DFT results

Crystal	Space group	Case	Method	Result
Al$_{2}$GeSiO$_{7}$	Cm	-	PBE0@PBE	computed electronic band gap 6.36 eV
Mn$_{3}$CuF$_{8}$	P$\bar{4}$2m	-	DFT-PBEsol	E$_{f}$ -1.95 eV atom⁻¹
CoCuSn$_{2}$	P$\bar{6}$m2	-	DFT-PBEsol	E$_{f}$ -0.07 eV atom⁻¹
GeSe	-	2D sheet, ε$_{biax}$ = -1% in plane	DFT (LDA)	computed electronic band gap 2.01 eV